Calculated properties

r2SCAN on HSE06 geometries predicts that an aluminum interstitial in aluminum nitride (charge +2, spin 1/2, about C3v symmetry, nucleus: N with 4 Al at 1.87 to 1.89 Å, 5.7 Å from the atom with the most spin, mean of 3 alike) (remark: this charge is never the stable one) has a ¹⁴N nuclear quadrupole coupling constant of -0.17 MHz and a N↑ − N↓ in the atom's Voronoi cell of 0.007 electrons.
r2SCAN on r2SCAN+rVV10 geometries predicts that a C atom (bonded to H, N and C, and to Hf of the surface) of intact adsorbed pyrrole on ($\bar{1}$11)-oriented monoclinic HfO$_{2}$ after surface hydroxylation (2.3 × 10¹⁴ terminal and 2.3 × 10¹⁴ bridging OH groups/cm²) (coverage = 0.76/nm2) has a C Bader charge (ground state) of 0.12 e, a C Bader charge (core-hole state, incl. hole charge) of -0.85 e and an extra electrons in the adsorbate's Bader volumes with the core hole relative to the ground state (overestimate of charge transfer) of 0.15.
ωB97M-V//ωB97X-D3(BJ) gives gaseous InF3(thf) (name: trifluoro(tetrahydrofuran)indium) (remark: not checked against measurements) a vertical IP of 11.46 eV, an adiabatic ionization energy (rearranged cation) of 9.65 eV, a vertical electron affinity of 0.01 eV, an adiabatic electron affinity (anion is a weakly bound complex of fragments) of 1.52 eV and a VDE of the anion (dissociated into weakly bound fragments) of 3.95 eV.
r2SCAN gives an In atom (bonded to 4 O and 1 H; to 4 O without the defect; 1.98 Å from the defect) at interstitial H (charge -1; as H on metal; nearest metals Zn at 1.6 Å, In at 2.0 Å, Zn at 3.2 Å, Zn at 3.3 Å and In at 3.7 Å) in low-density amorphous InGaZnO$_{4}$ (5.53 g/cm³) (remark: such values missed their lab check, which had only other elements; a learned potential made the glass; usually not the lowest form at this charge) a C_Q(¹¹⁵In) of 202 MHz and an electric field gradient asymmetry parameter of 0.79.
PBEsol + Boltzmann transport predicts that MnP-type NiSi(010) with 4.4 Cl atoms per nm², deposited at random and annealed (mean of 2 samples, 114 Å² surface cell) (remark: the same calculation in r2SCAN missed its lab check on pure metals) has a diffusivity of surface scattering, 1 - p (0 if perfectly specular) of 0.724, a resistivity size-effect coefficient per surface, Δρ × t, thick-film limit, average over current directions of 15.74 μΩ cm nm, a thickness-normalized surface resistivity contribution, Δρ·t per surface, thick film, [100] current direction of 12.08 μΩ cm nm and a thickness-normalized surface resistivity contribution, Δρ·t per surface, thick film, [001] current direction of 19.40 μΩ cm nm.
r2SCAN+rVV10 gives the band of the Mo-N stretch of NH2 bonded to Mo (one mode per cell) at the reacting site after the step N-MoF5* + NH3 → N-MoF4(NH2)* + HF (earlier: MoF6 binds at N-H and loses F as HF; one surface proton had also moved) on β-Si$_{3}$N$_{4}$(0001) covered with NH$_{2}$ (6.0 nm⁻²) and NH (6.0 nm⁻²) (A$_{cell}$ = 1.5 nm²) (remark: such values missed their lab check in r2SCAN+rVV10; the product may have lower forms; less sure, as it couples to atoms that were held) a wave number (harmonic) of 692 1/cm and a harmonic wavenumber with deuterium substituted for hydrogen of 653 1/cm.
optB88-vdW on rev-vdW-DF2 geometries predicts that an ordered monolayer of the thiol C8H18S (R-SH → RS* + ½ H2, R = octyl) on bare W(110) (remark: not checked against measurements; a small difference, which magnifies errors) has a ΔE$_{rxn}$ per additional molecule for a coverage change from 3.54 to 4.04 nm⁻² (exothermic if negative) of -3.4 eV and a ΔE$_{rxn}$ per additional molecule for a coverage change from 4.04 to 4.72 nm⁻² (exothermic if negative) of -3.0 eV.
HSE06 predicts that a calcium substitutional on gallium in gallium nitride (remark: a charge may not be stable; a lower state may be missing; the host's gap may be too narrow; not checked against measurements) has an ε(+/0) − E$_{v}$ of 0.16 eV, an E$_{c}$ − ε(+/0) of 3.05 eV, an ε(0/-) − E$_{v}$ of 0.42 eV and an E$_{c}$ − ε(0/-) of 2.80 eV. Experiment gives GaN (P63mc) a defect level above the valence band of 0.169 eV (for Ca, acceptor activation energy).
RPBE//rev-vdW-DF2 gives the bond scission step SiH$_{4}$* → SiH$_{3}$* + H* on the Co/Si-terminated (100) facet of CoSi at an initial coverage of 8.5 Cl* per nm² (lateral cell area: 1.17 nm²) (remark: the surface itself rearranges; it binds differently on the clean surface; the clean surface's value is doubtful) an E$_{TS}$(covered) − E$_{TS}$(clean), both relative to the gas phase of 2.16 eV.
HSE06 gives polar orthorhombic (Pca21) ZrO2 with Te on 12.5% of the cation sites (stress-free, one quasi-random Zr28Te4O64 cell, single domain, axis 1 the long one and 3 along the polarization as counted from fluorite) (remark: not checked against measurements) a C$_{44}$ of 88 GPa, a C$_{55}$ of 82 GPa and a C$_{66}$ of 103 GPa.
r2SCAN+rVV10 gives one HF molecule on free-standing monolayer h-BN with a triangular nine-atom hole (six B and three N) whose 9 rim atoms each carry one H (in its well within the opening) a calculated Γ–Γ electronic gap with 96 membrane atoms per supercell of 4.99 eV.
rev-vdW-DF2 gives N_S point defect in 1L Janus MoSSe (2H), free-standing (remark: not checked against measurements) an E$_{f}$(q=0), references N$_{2}$ gas and α-S of 1.87 eV.
RPBE ΔSCF on r2SCAN+rVV10 geometries predicts that a C atom (in CO; bonded to O, and to 3 Rh of the surface) of reacted Co(CO)3(NO) (split into C2CoNO3 (on Rh) and CO (on Rh)) on Rh(111) (clean surface) (coverage = 1.01/nm2) (remark: its lab check passed, but had no case like this; other products may be lower) has a BE(C 1s) relative to the Fermi edge with single-line experimental calibration of 285.21 eV.
r2SCAN predicts that polar o-phase ZrO$_{2}$ (Pca2_1) doped with Y on 6.25% of cation sites, with 1.56% of the O sites vacant for charge compensation and a further 1.56% vacant uncompensated (zero stress, one Zr$_{30}$Y$_{2}$O$_{62}$ special quasirandom structure (SQS)) (remark: not checked against measurements) has an a-axis lattice constant of 5.290 angstrom, a lattice constant b of 5.085 angstrom and a c of 5.120 angstrom.
HISS gives a calcium substitutional on aluminum in sapphire (alumina) (net spin moment: 2 μB for charge +1, 1 μB for charge 0) (remark: such values missed their lab check) a Franck–Condon relaxation energy in charge state +1 after a vertical transition from charge state 0 of 1.39 eV, a Huang–Rhys factor in charge state +1, starting from the geometry of charge state 0 of 21, an effective phonon energy ħΩ in charge state +1, along the +1/0 configuration coordinate of 57 meV, a Franck–Condon relaxation energy in charge state 0 after a vertical transition from charge state +1 of 1.90 eV, a Huang–Rhys factor in charge state 0, starting from the geometry of charge state +1 of 27 and an effective phonon energy ħΩ in charge state 0, along the +1/0 configuration coordinate of 66 meV.
r2SCAN + Boltzmann transport with a constant mean free path predicts that monoclinic Bi$_{8}$Pt$_{5}$I$_{3}$ (C2/m) (r2SCAN-relaxed structure, b < c < a) (remark: not checked against measurements; without dispersion, so weakly bound layers or chains may lie too far apart) has a transverse ordinary magnetoresistance Δρ/ρ$_{0}$ (three-axis mean, B × mean free path = 100 T·nm) of 2.2 %, a transverse ordinary magnetoresistance Δρ/ρ$_{0}$ (three-axis mean, B × mean free path = 1000 T·nm) of 75 %, an orbital Δρ/ρ (B ∥ I, three-axis average, Bℓ = 100 T nm) of 1.3 % and an orbital Δρ/ρ (B ∥ I, three-axis average, Bℓ = 1000 T nm) of 30 %.
r2SCAN+rVV10 gives the band of the bend of CH bonded to two C (mixed with the rock of CH3 bonded to O; the 2nd highest in wavenumber of 7 such; 2 modes per cell) at the reacting site after the step O-H* + SiPh(OMe)3 → O-SiPh(OMe)2* + MeOH on hydroxylated (101) face of α-cristobalite SiO$_{2}$ with 4.9 OH nm⁻² present as single silanols (A$_{cell}$ = 1.6 nm²) (remark: the product may have lower forms) a relative contribution of the named vibration to the band of 66 %.
r2SCAN gives Si substituting for Ru at the Σ5 (310)[001] symmetric tilt grain boundary in CsCl-type RuAl (3.55 solute atoms per nm²) a minimum Si-Ru distance of 2.32 angstrom, a minimum Si-Al distance of 2.43 angstrom, a Bader charge on the silicon solute of 0.09 e and a segregation-induced normal expansion of the grain boundary, relative to the undecorated boundary of 0.06 angstrom.
PBEsol ΔSCF on r2SCAN+rVV10 geometries predicts that a Cl atom (bonded to Si, and to Ru of the surface; Cl-Si 2.20 Å, Cl-surface Ru 2.56 Å) of intact adsorbed Si2Cl6 on Ru(0001)-p(2×2)-O (θ = 1/4, hcp sites) (coverage = 0.99/nm2) (remark: not checked against measurements; at best metastable, as a reacted form is lower) has a Cl 2p3/2 core-electron binding energy shift (ΔCEBE) relative to Cl bound to Si in an isolated Si$_{2}$Cl$_{6}$ molecule once the adsorbate-free substrate's work function is added of -2.09 eV.
LDA on rescaled PBEsol geometries predicts that cubic iridium(335) surface (Fm$\bar{3}$m) (unreconstructed (111) vicinal) (remark: not checked against measurements) has a work function φ of 5.73 eV. Experiment gives Ir (fcc, Fm-3m) a work function of 5.27 eV (298 K).
ωB97M-V/SMD//B3LYP-D4 predicts that the first transition state in the aqueous cleavage of the Sb-O bond of Sb(OH)2-OSb(OH)2 (a cluster model of the native oxide of a III-V compound of Sb) by water (3 further explicit waters, in pure water, associative path; at this point: Sb-O forms) has a Wiberg bond index of the Sb–O bond to the leaving group of 0.69, an IAO net charge q(Sb) of the central atom of 1.60 e, an IAO charge on the leaving O of -0.99 e and a Sb-O WBO (bond being formed) of 0.05.
PBE0-D3(BJ)//ωB97X-D3(BJ) predicts that GeH$_{3}$⁺ formation from gas-phase GeH$_{3}$F (e⁻ + GeH$_{3}$F → GeH$_{3}$⁺ + F + 2e⁻) (remark: not checked against measurements) has a minimum energy thermochemically required for the reaction at 0 K of 13.20 eV.
scalar-relativistic PBE0 gives a pair of neutral C and Ag atoms in vacuum (lowest-energy state found, classical scattering from the repulsive branch, as a function of c.m. collision energy) (remark: not checked against measurements) a MTCS at 100 eV of 2.45 Å², a MTCS at 300 eV of 1.47 Å², a MTCS at 1000 eV of 0.720 Å² and a MTCS at 3000 eV of 0.315 Å².
BEEF-vdW on rev-vdW-DF2 geometries predicts that an ordered monolayer of the phosphonic acid C18H39O3P (R-PO(OH)2 → RPO3H* + H*, R = octadecyl, H* on a surface anion) on bare monoclinic ZrO$_{2}$($\bar{1}$11) substrate (remark: not checked against measurements; a small difference, which magnifies errors; at one density or more, a proton has passed between the heads, so the equation gives their average form; at one density or more, protons moved, so the layer isn't quite the equation's product) has a ΔE$_{rxn}$ per additional molecule for a coverage change from 2.25 to 4.51 nm⁻² (exothermic if negative) of -1.7 eV.